DFT results

a-InGaZnO (In:Ga:Zn = 1:4:1), O atom (neighbours Ga at 1.91 Å (which has 5 O), Ga at 1.98 Å (4 O), Ga at 1.99 Å (6 O), Zn at 2.31 Å (5 O); 2.92 Å from the defect) at an O vacancy holding one H (charge 0; as H on metal; the missing O was bonded to 2 Ga; nearest metals Ga at 1.7 Å, Ga at 2.1 Å, Ga at 2.7 Å, Zn at 2.8 Å and Zn at 3.1 Å); r2SCAN meta-GGA (remark: not checked against measurements; a learned potential made the glass; it may ionize in a larger cell; this form is never the stable one in HSE06); ¹⁷O a_iso: -50.4 MHz; principal ¹⁷O HFCC (smallest in magnitude): -40.1 MHz; intermediate-magnitude ¹⁷O A-tensor principal component: -40.1 MHz; largest-magnitude principal component of the oxygen-17 hyperfine interaction: -70.9 MHz
monoclinic hafnium dioxide, substitutional Sn on the Hf site complexed with substitutional Sn on the Hf site, lowest-energy configuration for each charge state; HSE06 hybrid DFT (remark: not checked against measurements); relaxation volume for q = -2, E_F at the VBM: 16.7 Å³; relaxation volume at charge -2, Fermi level at the bottom of the conduction band: 16.6 Å³; gradient of formation energy against tensile biaxial strain, (001) plane, charge -2, p-type limit (E_F at VBM): -258 meV/%; dE^f/dε under [100] uniaxial tension, charge state -2, E_F = E_V: -181 meV/%
the aqueous cleavage of the Si-N bond of SiF3-NHSiH3 (a cluster model of silicon nitride) by water (helped by H2SO4), 3 further explicit waters, etchant at 1 mol/L, its parts already together, associative path; ωB97M-V/SMD//B3LYP-D4 (remark: this method missed its lab check; no saddle was found, so a constrained structure stands in for it; in ωB97M-V/SMD it lies below a neighboring minimum, so is no barrier from that side); first transition-state free energy with respect to infinitely separated reactants (silicon–oxygen bond formation and hydrogen transfer, 25 °C): 30.5 kJ/mol
the product complex of the gas-phase ligand exchange SiHBr3 + AlH3 → SiH2Br2 + AlH2Br, singlet; r2SCAN-D4//ωB97X-D3(BJ) (remark: not checked against measurements); enthalpy relative to the separated reactants at 298 K: -112.4 kJ/mol
ruthenium metal (Ru) [P6_3/mmc], ordered alloy with As on 1 of 16 Ru sites, charge-neutral Ru15As cell with P-6m2 symmetry; r2SCAN meta-GGA (remark: good to about 1 Å³); (V_alloy − V_host) per As atom: 1.2 Å³
Ru(EtCp)2 adsorbed on GaN(0001), with OH on three in four of the top Ga atoms and H2O on the rest, 0.95 intact molecules per nm²; r2SCAN+rVV10 (remark: not checked against measurements; the slab has an unscreened polarization field; the surface is metastable, as it has a lower form); adsorption energy, defined as E(adsorbate/surface) − E(surface) − E(free adsorbate): -0.85 eV
3C-SiC [F-43m], Cu on Si's site, charge -1, 2 unpaired electrons, no free-carrier scattering; HSE06 (partly with r2SCAN force constants) + T-matrix and Boltzmann transport (remark: the same calculation in r2SCAN missed its lab check on dopants that give free carriers; the defect's scattering is probably a little low; leaves out scattering by the defect's spin or reorientation; may not be converged in the phonon mesh; rough, as it's largely extrapolated to long waves; rough, as its electronic state depends on the k-points); phonon thermal conductivity at room temperature and a defect density of 1 × 10²¹ cm⁻³: 42.1 W m⁻¹ K⁻¹
non-crystalline In-Zn oxide of metal composition In:Zn = 1:5, Zn atom (neighbours O at 1.92, 1.94 and 2.14 Å; H at 1.62 Å; nearest metal Zn at 2.66 Å; 1.62 Å from the defect) at interstitial H (charge -1; as H on metal; nearest metals Zn at 1.6 Å, Zn at 1.9 Å, Zn at 2.1 Å, Zn at 3.0 Å and Zn at 3.1 Å); LAK ΔSCF on r2SCAN geometries (remark: not checked against measurements; a learned potential made the glass; usually not the lowest form at this charge; without the cell's charged background, about 0.2 eV higher per unit of positive charge); Zn 2p binding energy relative to the average for zinc in the defect-free film: 0.18 eV